NiCoRuSi₂ (nickel cobalt ruthenium silicide) (Pmma, no. 51) | PBEsol (remark: doubtful: the cell and its end members may not have kept one structure) | mixing energy relative to NiCo₂Si₂ and NiRu₂Si₂ in the Pmma structure: -27.85 meV per atom